Calculated properties

| Compound | Symmetry | System | Theory | Remark | Result |
|---|---|---|---|---|---|
| zinc-blende boron phosphide | F-43m | Ni<sub>i</sub> center, q = +1, 1 unpaired spin, defect density 1e20 cm⁻³, without phonon-carrier scattering | r2SCAN + T-matrix and Boltzmann transport | this method missed its lab check on dopants that give free carriers; leaves out scattering by the defect's spin or reorientation; sensitive to a small gap between the defect's levels | κ<sub>L</sub> at 200 K 237 W/(m·K); κ<sub>L</sub> at 400 K 127 W/(m·K); κ<sub>L</sub> at 600 K 91.1 W/(m·K) |
| the reaction H2O* + Br* → HBr* + OH* on Mo/Si-terminated tetragonal MoSi2(110) | - | - | rev-vdW-DF2 | this method missed its lab check | E<sub>act</sub> vs. separately adsorbed reactants 0.87 eV |
| a-InGaZnO<sub>4</sub> | - | one Kr atom, at one supercell's bottleneck, with a closest Kr–Zn contact of 2.59 Å and its centre 1.62 Å from the nearest atom of the empty host | r2SCAN+rVV10 | a learned potential made the glass; bonds of the glass change; a lower path may be missing | length of the jump through the saddle point 0.7 angstrom; maximum net host-atom displacement Δr<sub>max</sub> for the jump 1.5 angstrom; hopping barrier for that one jump from its shallower minimum, using coarser settings 0.06 eV; energy barrier for that single jump from its lower-energy side at coarser settings 0.37 eV |
| OH-terminated amorphous Al<sub>2</sub>O<sub>3</sub> (7.2 OH nm⁻²) | - | band of the O-H stretch of hydrogen-bonded OH bonded to two Al (the lower in wavenumber of 2 such; one mode per cell) at the reacting site after the step O-H* + HfCl4 → O-HfCl3* + HCl, simulation cell of 1.1 nm² | r2SCAN+rVV10 | one small patch, and a learned potential made the glass; other bonds also changed, which the equation doesn't show; the product may have lower forms | d<sub>avg</sub> of the bonds involved in the stretching mode 1.006 angstrom; interatomic force constant along the bond axis, from the Cartesian Hessian 31.0 eV/Å²; H···O hydrogen bond distance 1.69 angstrom |
| amorphous In-Ga-O with In:Ga = 1:1 | - | H atom (neighbours In at 1.81 Å (which has 5 O); nearest O at 2.48 and 2.50 Å) at an O vacancy holding one H (charge -1; as H on metal; the missing O was bonded to 2 In and 1 Ga; nearest metals Ga at 1.5 Å, In at 1.8 Å, In at 2.3 Å, Ga at 3.0 Å and Ga at 3.3 Å) | DFT (r2SCAN) | such values missed their lab check, which had only other elements; a learned potential made the glass; it may ionize in a larger cell; metals trap two of the electrons, and in HSE06 such forms are almost never as stable as charge +1 | ²H C_Q 0.043 MHz; asymmetry η<sub>Q</sub> of the quadrupole coupling tensor 0.32 |
| β-Si3N4(0001) with 6.0 NH2 and 6.0 NH per nm² | - | C atom (in a molecule with no bond to the surface; bonded to 2 H, O and C) of intact adsorbed BuOH, coverage 0.67 per nm² | r2SCAN ΔSCF on r2SCAN+rVV10 geometries | its lab check passed, but had no case like this | C 1s core-level binding energy (CLBE, from the surface's pre-adsorption vacuum level, aligned to one measured peak) 290.49 eV |
| C replacing O, with added H, close to the interface of the a-SiO<sub>2</sub>/a-InGaZnO<sub>4</sub> heterostructure, model no. 2 | - | depth in a-InGaZnO<sub>4</sub> = 3.7 Å, relative to interface 1 | hybrid DFT (HSE06) | one site in one model; this method missed its lab check | isotropic C-13 hyperfine coupling of the atom with the largest spin density, charge state 0 63.3 MHz |
| HBr on the GaAs(100)-(2×2):As-S dimer surface | - | molecularly adsorbed at 0.78 per nm² | RPBE-D3//r2SCAN+rVV10 | not checked against measurements | E<sub>ad</sub> (negative values indicate attraction to the surface) -0.38 eV |
| germanium vacancy (V_Ge) in the vicinity of the Ge(001)-Al<sub>2</sub>O<sub>3</sub> interface | - | Ge side of interface 1 (upper Ge(001) face adjoining Al<sub>2</sub>O<sub>3</sub>), depth 7.6 Å, site with 4 Ge neighbors | hybrid DFT (HSE06) | one site in one model; not converged with the cell's size; this method missed its lab check | spacing of the (q/q−1) and (q+1/q) charge transition levels, U_eff = ε(q/q−1) − ε(q+1/q), at q = -1 0.12 eV |
| clean RuAl(110) surface | - | ordered monolayer of the amine C12H27N (R-NH2 → RNH2*, R = dodecyl), coverage 3.19 molecules nm⁻², 2 per surface cell | optB88-vdW on rev-vdW-DF2 geometries | this kind of calculation missed its lab check; r2SCAN+rVV10's magnetism here may be an artefact; such changes were mostly too negative; noisy by about 0.05 eV | work function difference (coated minus uncoated) -2.31 eV |
| vacuum-separated ZrO<sub>2</sub> (101) slab containing 6 cation planes and constructed from the tetragonal structure (space group P42/nmc) | - | planes indexed in a 3.6 Å × 3.6 Å × 5.2 Å cell, no surface passivation, 2 substitutional Sm (Zr site, top cation layer) and 1 vacant O site per 45 Å² cell | r2SCAN+rVV10 | not checked against measurements | average bond-vector distortion on doping, cation layer 1 counted from the dopant side 0.50 angstrom; average bond-vector distortion on doping, cation layer 2 counted from the dopant side 0.28 angstrom; average bond-vector distortion on doping, cation layer 3 counted from the dopant side 0.10 angstrom; average bond-vector distortion on doping, cation layer 4 counted from the dopant side 0.02 angstrom; average bond-vector distortion on doping, cation layer 5 counted from the dopant side 0.02 angstrom; average bond-vector distortion on doping, cation layer 6 counted from the dopant side 0.06 angstrom |
| aqueous cleavage of the Si-C bond of SiF3-C≡CH (a cluster model of a low-k film, as made or after a plasma) by OH⁻ | - | 3 additional explicit water molecules, 1 M etchant, associative mechanism | ωB97M-V/C-PCM//B3LYP-D4 | this method missed its lab check | Gibbs free energy of association of the separated reactants into the reactant complex at 25 °C 37.5 kJ/mol; free energy of intermediate 1 (adduct) at 25 °C with respect to the separated reactants -91.8 kJ/mol; Gibbs energy of the second transition state relative to the separated reactants (Si-C breaks, 25 °C) -8.6 kJ/mol; ΔG of the second intermediate vs. separated reactants (bond broken, new group bound to the center, 25 °C) -21.0 kJ/mol; G<sub>rel</sub> of the product complex (25 °C, reference: infinitely separated reactants) -148.4 kJ/mol |
| clean Ir(111) single-crystal surface | - | ordered monolayer of the sulfonic acid C6H6O3S (R-SO3H → RSO3* + ½ H2, R = phenyl), coverage 4.49 molecules nm⁻², 2 per surface cell | rev-vdW-DF2 | this kind of calculation missed its lab check | SAM thickness (uncoated surface's top atom to molecules' top atom, H atoms excluded) 7.2 angstrom |
| gas-phase proton-transfer reaction TiBr<sub>4</sub> + CH<sub>3</sub>CH<sub>2</sub>OH → Ti(CH<sub>3</sub>CH<sub>2</sub>O)Br<sub>3</sub> + HBr | - | - | ωB97X-D3(BJ) | - | ΔS of reaction at 1 bar and 298 K 1.2 J/(mol K); reaction zero-point energy change ΔE<sub>ZPE</sub> -11.3 kJ/mol |
| gas-phase ion-pair formation e⁻ + CoF(iPr-amd) → CoF⁻ + iPr-amd⁺ (rearranged) + e⁻ | - | iPr-amd: N,N'-diisopropylacetamidinato | r2SCAN-D4//ωB97X-D3(BJ) | not checked against measurements | 0 K thermochemical limit for the reaction 8.16 eV |
| Si substituting for Ru at the coincidence interface of RuAl(110) with Ta-terminated WC-type TaN(0001) | - | one solute atom per 1.51 nm², matched at 6:10 surface cells, rotated by 24.7°, TaN strained by 1.6% and -0.5% | DFT (r2SCAN) | this method missed its lab check; an idealized interface, with no sites tried inside the TaN; a lower, rearranged form isn't counted; the host has moments that may be an artifact; the conductor would break within itself first | Rice-Wang ΔW<sub>sep</sub> per solute, solute retained on the cleaved TaN surface (< 0 embrittling) -0.68 eV |
| ligand exchange [WO(OH)3(H2O)2] + C6H8O7 → [WO(C6H6O7)(OH)(H2O)] + 3 H2O in water | - | ligand, in any protonation state: citrate | PBE0-D3(BJ)/SMD//B3LYP-D4 with 12 explicit outer waters | not checked against measurements, and ωB97M-V/SMD's mean absolute error on binding constants is 2.5 log units | logarithmic equilibrium constant log K at 25 °C 6.1 |
| amorphous In-Ga-O with In:Ga = 3:1 | - | O atom (neighbours Ga at 1.98 Å (which has 4 O), Ga at 2.08 Å (5 O), In at 2.24 Å (5 O), In at 2.29 Å (5 O); 2.19 Å from the defect) at an O vacancy (charge +2; the missing O was bonded to 2 In and 1 Ga; nearest metals In at 2.3 Å, Ga at 2.3 Å, In at 2.4 Å, Ga at 3.2 Å and In at 3.4 Å), 1 eV broadening, energies calibrated against the measured ZnO peak | r2SCAN with a full core hole | such values missed their lab check; a learned potential made the glass; includes a lasting rearrangement of the glass | oxygen K-edge XAS onset (0.25 Mb cross-section threshold) 531.68 eV; O K-edge XAS centroid (528–548 eV) 538.26 eV; 1st peak energy in O K-XANES (of 3 peaks) 533.7 eV; photon energy of O K-edge absorption peak 2 of 3 536.3 eV; O K-edge photoabsorption peak location (no. 3 of 3) 539.3 eV |
| V_O defect in the TiN(001)–a-Al<sub>2</sub>O<sub>3</sub>–TiN(001) sandwich | - | interface 2, a-Al<sub>2</sub>O<sub>3</sub> side, 3.5 Å from the electrode's surface plane, site bonded to 3 Al, 8.6×10¹³ /cm² | LAK | one site in one model; not checked against measurements | scavenging energy to move this site's O into the electrode (negative if favourable), on an inner site of the electrode's N, which is pushed towards the interface or into it 5.95 eV |
| Al diffusion along the Σ3 (112)[1-10] symmetric tilt grain boundary in bcc Mo | - | - | RPBE | the same calculation in r2SCAN missed its lab check | Q = E<sub>f</sub> + E<sub>m</sub> along [1-10] (E<sub>f</sub> = 0 if no defect must form) 3.70 eV; Q = E<sub>f</sub> + E<sub>m</sub> along [11-1] (E<sub>f</sub> = 0 if no defect must form) 3.48 eV; change in diffusion activation energy from bulk to boundary (direction of lowest activation energy) -0.50 eV; activation energy of the triple product sδD_gb minus that of bulk diffusion (easiest direction) -0.52 eV |
| rearranged form of amorphous HfO2 with F, then modified (added HF: 5.0 per nm²) | - | recoil ejection of HF from the surface, single trajectory, recoil energy 1.587 eV, whole HF group kicked along the outward surface normal, 1 F–Hf bond to the surface, group's F atom 2.49 Å below the topmost atom, 1.19 nm² cell, 0 K | r2SCAN molecular dynamics | may be off, as the trajectory didn't conserve energy well; a learned potential made the glass | mag. moment on the HF (atomic spheres, 136.3 fs) 0.00 μB; mag. moment on the HF (atomic spheres, 166.3 fs) 0.00 μB |
| clean AlN(10-10) surface | - | reaction Ga(C2H5)3(g) → Ga(C2H5)2* + C2H5* (dissociative adsorption; Ga(C2H5)2 goes to the N atom and C2H5 to the Al atom) at two top atoms that face each other across a trough (bare Al and bare N), surface supercell of 1.23 nm² | transition-state theory on rev-vdW-DF2//r2SCAN+rVV10 | r2SCAN+rVV10 missed its lab check on barriers; a higher saddle may lie on the way | lg(k/s⁻¹), adsorbed state → TS, at 1100 °C 11.7; lg(k/s⁻¹), adsorbed state → TS, at 1350 °C 12.0; lg(k/s⁻¹), adsorbed state → TS, at 1600 °C 12.1 |
| CH<sub>3</sub> on the Al/Rh-terminated (110) surface of RhAl at an initial C coverage of 8.9 atoms nm⁻² | - | A = 1.01 nm² | rev-vdW-DF2 | the surface itself rearranges; the layer rearranges into a lower form than its reference; the layer has a lower arrangement that the search missed; may include a further rebuilding of the surface; the layer is metastable | minimum adsorbate–surface C–Al distance 1.96 angstrom; intra-adsorbate C–H bond length 1.10 angstrom |
| CdTe (F-43m) at a substitutional Sb doping level of 9.0×10²⁰ cm⁻³ (Te-site dopant fraction x = 6.25%) | - | host at its undoped r2SCAN+rVV10 lattice constants, with regularly spaced neutral dopants | DFT (r2SCAN) | not checked against measurements | change in Fermi level penetration into the valence band caused by the spin–orbit interaction (undoped host, rigid-band model, matched hole concentration) 0.146 eV |